Computed values

Q: What does r2SCAN give for K3SeF7 (P4/mbm)?
A: The conduction-band effective mass is 3.20 mₑ.

Task: estimate the r²SCAN+rVV10 result for C18S2F10 (P-1).
Answer: conduction-band effective mass 2.90 mₑ

Task: estimate the r²SCAN+rVV10 result for C8H12NO5PS2 (P2_1/m).
Answer: conduction-band effective mass 13.00 mₑ

Task: estimate the r2SCAN result for AgC3O5N5 (P2_1/c).
Answer: conduction-band effective mass 9.20 mₑ

Q: What does r²SCAN+rVV10 give for Cs2NaGdP2 (Ibam)?
A: The conduction-band effective mass is 0.52 mₑ.

Task: estimate the r²SCAN+rVV10 result for C8H8OS2 (P2_1).
Answer: conduction-band effective mass 6.40 mₑ

Q: What does r2SCAN give for AgGeF5 (C2/c)?
A: The conduction-band effective mass is 0.56 mₑ.

Q: What does r2SCAN give for KBaOsO4 (I4mm)?
A: The conduction-band effective mass is 0.84 mₑ.